Simulation summary

DFT-r2SCAN predicts that CsKSb2STe2Se (P1) has an electron effective mass of 0.86 electron masses. DFT (LDA) predicts that RbGaPH (No. 156) has an electron effective mass of 0.14 electron masses.